Simulation summary

At the TPSS level, B3AlP2As2 in R3m shows a DOS within ~0.2 eV of E_F of 0.153 states/eV per atom. In experiments on Ga0.2Al0.8Sb (alloy, F-43m), the band gap is 1.49 eV (300 K, cast ingot, p-type 8.6e17 to 2.8e18 cm-3, optical). According to DFT-PBE, ordered Ga₀.₂Al₀.₈Sb in Cm, monoclinic ((100) in-plane biaxial strain of +1.2%) has a theoretical bandgap of 0.69 eV. At the DFT-PBE level, B2 AuZn in Pm3̄m, cubic ((001) in-plane biaxial strain of +1%) (remark: without LO-TO splitting) shows a highest optical phonon frequency at Γ of 132 cm-1. At the DFT-PBEsol level, Cr₂Mo₅ in Fmmm, orthorhombic (biaxially strained by +2% in the (001) plane, cell otherwise fixed) shows a theoretical bandgap of 0.00 eV. According to RPBE, ordered RbCaCl₂.₅Br₀.₅ in Cmmm, orthorhombic has a m_e* of 0.43 m_0. At the DFT-PBEsol level, ordered In₀.₇₅Ga₀.₂₅Bi in Pmm2, orthorhombic shows a DOS within ~0.2 eV of E_F of 0.275 states/eV per atom. According to MACE-MPA-0 (machine-learned potential), AlAuO₄Zn in R3m, rhombohedral has a volume per atom of 11.8 Å³ per atom. At the DFT-r2SCAN level, AlGa₂In₃P₆ in P31m, trigonal shows a direction-averaged hole mass m_h (harmonic mean) of 0.283 m_0, a Voigt–Reuss–Hill shear modulus of 41.77 GPa, a VRH Young's modulus of 105.9 GPa, an elastic constant C11 of 133.9 GPa and an elastic constant C12 of 50.56 GPa.